Formula	Symmetry	System	Method	Result
antiperovskite Sm3SnC	-	-	PBEsol, Reuss's bound at 300 K	PBEsol-calculated K_Reuss at room temperature 79 GPa
tetragonal Ta5Ga3	I4/mcm	-	r²SCAN	volume per atom 17 Å3/atom
monoclinic La2V2C3	C2/m	-	r2SCAN, from the Fermi surface	directionally averaged Drude plasma energy 2.15 eV
hexagonal Sc2SbTe	P63/mmc	-	r2SCAN+rVV10	magnetic moment 0.0 μB per atom
Sr3CaBr8	Pm-3m	-	r2SCAN+rVV10	ΔH_f -2.4 eV/atom
TaNbO5	Cm	-	PBE+D3	magnetic moment 0.0 μB per atom
cubic Li6GeBr8	Fm-3m	-	r2SCAN+rVV10	m_e* 0.53 m_0
rhombohedral KSr3PaO6	R-3c	element: Sr	r2SCAN, harmonic	single-axis r.m.s. atomic displacement √⟨u²⟩ of Sr at T = 298 K (r2SCAN meta-GGA) 0.093 Å
RbNaBaH4	I4mm	-	rev-vdW-DF2	magnetic moment 0.0 μB per atom
rhombohedral ZnPoF6	R-3	-	r²SCAN	magnetic moment 0.0 μB per atom
V3AsN	Cmcm	-	r2SCAN+rVV10	magnetic moment 0.0 μB per atom
YAgSb2	P4/nmm	-	r2SCAN+rVV10	volume per atom 24 Å3/atom
cubic antiperovskite Sr3BiN	-	-	DD-r2SCANH with spin-orbit coupling	DD-r²SCANH direct–fundamental gap difference E_g,dir − E_g 0.00 eV
orthorhombic Ca3Zn2Ga2	Immm	wavelength: 633, thickness: 10	r2SCAN+rVV10	CIE 1976 a,b chroma 6; integrated solar absorptance A_sol of an optically flat surface 35 %; T_vis (daylight, 10 nm thick film) 32 %; photon-energy span of the hyperbolic band 0.00 eV; polarised reflectance contrast ΔR at 633 nm 6 points
LiCaAl	Imma	-	PBEsol with the coupling to phonons	electronic specific heat coefficient γ 4.86 mJ/(mol K²)
tetragonal SrPd2Tl2	I4/mmm	-	PBEsol	ρ 9.59 g/cm^3; DOS(E_F) 0.41 per eV per atom